{"formula": "As1 Ga1 P1 Sc1", "sg": "R3m, rhombohedral", "case": "keeping the InGaPAs lattice", "xc": "PBEsol0", "calculated bandgap energy [eV]": 2.2}
{"formula": "Al2 As1 B1 P2", "sg": "P3m1, trigonal", "xc": "PET-MAD-S 1.6 (machine-learned potential)", "enthalpy of formation [eV atom⁻¹]": -0.4}